First-principles data

crystal & case & theory & remark & log10 of the forward rate constant in site⁻¹ s⁻¹ at 200 °C and unit coverages & log10 of the forward rate constant in site⁻¹ s⁻¹ at 300 °C and unit coverages & log10 of the forward rate constant in site⁻¹ s⁻¹ at 400 °C and unit coverages & log10 k$_b$ (s⁻¹ per site, unit coverages) at 300 °C \\
\hline
the reaction Rh(acac)3* + O* → Rh(acac)2* + CH3C(O)2CHC(CH3)O* on Rh(211) & acac: acetylacetonate & harmonic transition-state theory on RPBE//rev-vdW-DF2 & only an estimate, as no saddle converged & -25.9 & -19.0 & -14.2 & -16.4 \\